First-principles data

formula; symmetry; theory; remark; ΔE_mix vs. P21/m Y2Si2O7 and P21/m Y2Ge2O7 [meV atom⁻¹]
monoclinic ordered Y2Si1.5Ge0.5O7; Pm, No. 6; SOGGA11; doubtful: it includes the strain energy of another functional's geometry; 3.370